surface reaction CH₃NC(CH₃)NCH₂_ads → CH₃NC(CH₃)NCH_ads + H_ads on single-crystal Ru(101̄5) / r2SCAN+rVV10//rev-vdW-DF2 (remark: the same calculation in rev-vdW-DF2 missed its lab check) / ETS − EIS, with the adsorbed reactant as initial state 0.70 eV / transition-state energy referenced to the vapour-phase reactant -3.43 eV
CCHCH₂CCCHCHC* fragmentation step giving CHCCCH₂CHC* + CHC* on an Rh(211) slab / rev-vdW-DF2 (remark: this method missed its lab check) / ETS − EIS, with the adsorbed reactant as initial state 1.29 eV
surface reaction BHBr₂_ads → BBr₂_ads + H_ads on single-crystal Mo(111) / rev-vdW-DF2 (remark: this method missed its lab check; only an estimate, as no saddle converged; a reactant or product has no intact minimum; further bonds break past the saddle) / ETS − EIS, with the adsorbed reactant as initial state 0.70 eV / transition-state energy referenced to the vapour-phase reactant -2.20 eV
elementary step SiFN(CH₃)₂* → SiN(CH₃)₂* + F* on Si-terminated MoSi₂(101̄1) (hexagonal phase) / optB88-vdW//rev-vdW-DF2 (remark: the same calculation in rev-vdW-DF2 missed its lab check) / ETS − EIS, with the adsorbed reactant as initial state 0.81 eV
loss of one H atom from adsorbed SiHF to the surface, forming SiF* and H*, on Si-terminated CoSi₂(111) / RPBE//rev-vdW-DF2 / ETS − EIS, with the adsorbed reactant as initial state 0.96 eV
the reaction SiClF2* → SiClF* + F* on Ni/Si-terminated NiSi(111) / RPBE//rev-vdW-DF2 / ETS − EIS, with the adsorbed reactant as initial state 0.85 eV
reaction CF3C(O)2CHC(CF3)O* → hfac* + O* on Ir(111), hfac: hexafluoroacetylacetonate / r2SCAN+rVV10//rev-vdW-DF2 (remark: the same calculation in rev-vdW-DF2 missed its lab check) / ETS − EIS, with the adsorbed reactant as initial state 0.71 eV
the reaction BBr3* → BBr2* + Br* on W(110) / optB88-vdW//rev-vdW-DF2 (remark: the same calculation in rev-vdW-DF2 missed its lab check; the saddle is mainly another motion than the bond's breaking) / ETS − EIS, with the adsorbed reactant as initial state 0.06 eV / transition-state energy referenced to the vapour-phase reactant -0.76 eV
the reaction SiH2N(CH3)2* → N(CH3)2* + SiH2* on Si-terminated C54-TiSi2(111) / r2SCAN+rVV10//rev-vdW-DF2 (remark: the same calculation in rev-vdW-DF2 missed its lab check) / ETS − EIS, with the adsorbed reactant as initial state 0.75 eV
SiI₂N(CH₃)₂* dissociation to N(CH₃)₂* + SiI₂* on Mo₃Si(110)-Si / optB88-vdW//rev-vdW-DF2 (remark: the same calculation in rev-vdW-DF2 missed its lab check) / ETS − EIS, with the adsorbed reactant as initial state 0.78 eV
reaction Ir(acac)(CO)2* → Ir(acac)(CO)* + CO* on Si-terminated IrSi(011) (axes b < a < c) precovered with 6.4 Cl per nm², 1.57 nm² cell, acac: acetylacetonate / rev-vdW-DF2 (remark: this method missed its lab check on clean surfaces' barriers; the surface itself rearranges; the layer rearranges into a higher form than its reference, and a lower one may exist) / ETS − EIS, with the adsorbed reactant as initial state 0.30 eV / transition-state energy referenced to the vapour-phase reactant -0.94 eV / transition-state energy relative to that on the clean surface, both referenced to the gas phase 1.36 eV
surface reaction CH₃CHCHC(CH₃)O_ads → CH₃CCHC(CH₃)O_ads + H_ads on CoSi(100), Co/Si termination / RPBE//rev-vdW-DF2 (remark: the top lies below the separated reactants or products) / ETS − EIS, with the adsorbed reactant as initial state 0.75 eV / transition-state energy referenced to the vapour-phase reactant 0.07 eV
CH₃CHC* → CH₂CHC* + H* on the N-terminated ε-TaN(101̄1) surface / optB88-vdW//rev-vdW-DF2 (remark: the same calculation in rev-vdW-DF2 missed its lab check) / ETS − EIS, with the adsorbed reactant as initial state 0.73 eV